First-principles data

monoclinic TaHf₂S₄TeSe (Cm, monoclinic) by MS0 (remark: doubtful: it includes the strain energy of another functional's geometry) → energy of mixing from TaHf2S4Se2 and TaHf2S4Te2 in the Cm structure -1.955 meV/atom